DFT (PBE) predicts that hexagonal TiSiC2 (space group P6_3mc) has an enthalpy of formation of -0.12 eV/atom.